Simulation summary

| Crystal | System | Functional | Net spin on all the Al atoms [electrons] | Net spin on all the Li atoms [electrons] | Net spin on all the N atoms [electrons] | Net spin on all the Si atoms [electrons] |
|---|---|---|---|---|---|---|
| AlN | Si at the Al position paired with Li at the Al position, spin-1/2 center with charge 0 and roughly C1 symmetry | DD-PBE0 on HSE06 geometries | 0.00 | 0.02 | 0.98 | 0.00 |